DFT results

Q: What does PW6B95-D3(BJ)//ωB97X-D3(BJ) give for the gas-phase abstraction Ru(C2H5)Cp(CO)2 + Cl → Ru(C2H4)Cp(CO)2 + HCl (remark: the same calculation in ωB97M-V missed its lab check on transition metals' reaction enthalpies)?
A: The ΔrH(298 K) is -56.9 kJ mol⁻¹.

Q: What does ωB97M-V//PBE0-D3(BJ) give for the gas-phase reaction Ta(OMe)5 + HF → TaF(OMe)4 + MeOH (remark: not checked against measurements)?
A: The ΔH_rxn at 298 K is -46.4 kJ mol⁻¹, the reaction Gibbs free energy at 298 K and 1 bar is -54 kJ mol⁻¹, the reaction Gibbs free energy at 500 K and 1 bar is -59 kJ mol⁻¹ and the reaction Gibbs free energy at 700 K and 1 bar is -64 kJ mol⁻¹.

Q: What does ωB97M(2)//PBE0-D3(BJ) give for the gas-phase reaction Nb(NtBu)(OiPr)3 → Nb(NtBu)(OH)(OiPr)2 + propene (remark: not checked against measurements)?
A: The ΔH_rxn at 298 K is 79.1 kJ mol⁻¹.

Task: estimate the RPBE//PBE0-D3(BJ) result for the gas-phase reaction SiHF3 → SiF3 + H (remark: not checked against measurements).
Answer: ΔrH(298 K) 379.5 kJ mol⁻¹